Calculated properties

Within r²SCAN+rVV10, SnInSe3 [P-31m, #162] is found to have a magnetic moment per atom of 0.00 Bohr magnetons per atom.

Co15GeB16 [Cm, #8] was studied in r²SCAN, where its magnetic moment per atom equals 0.00 Bohr magnetons per atom.

Within r²SCAN+U+rVV10, W10O29 [P2/m, #10] (remark: the magnetic order is undecided) is found to have a magnetic moment per atom of 0.01 Bohr magnetons per atom.

Within r²SCAN, Ga2Sc6O [Fm-3m, #225] is found to have a magnetic moment per atom of 0.41 Bohr magnetons per atom.

AuCdCsS2 [Cmme, #67] was studied in r²SCAN, where its magnetic moment per atom equals 0.00 Bohr magnetons per atom.

Within r²SCAN, dehydrated dioptase (CuSiO3) is found to have a magnetic moment per atom of 0.00 Bohr magnetons per atom.

Within r²SCAN+rVV10, Tb4PbTe3 [Pm-3m, #221] (remark: 4f moments left out) is found to have a magnetic moment per atom of 0.00 Bohr magnetons per atom.

Au7Zn [Fm-3m] was studied in r²SCAN+rVV10, where its magnetic moment per atom equals 0.00 Bohr magnetons per atom.

Cu2Pd [P-3m1, #164] was studied in r²SCAN, where its magnetic moment per atom equals 0.00 Bohr magnetons per atom.

Within r²SCAN+rVV10, α-MgSO4 is found to have a magnetic moment per atom of 0.00 Bohr magnetons per atom.

Within r²SCAN, HoGa6 [P4/nbm] (remark: 4f moments left out) is found to have a magnetic moment per atom of 0.00 Bohr magnetons per atom.

Within r²SCAN, Ti5P3 [P63/mcm] (remark: the magnetic order is undecided) is found to have a magnetic moment per atom of 0.13 Bohr magnetons per atom.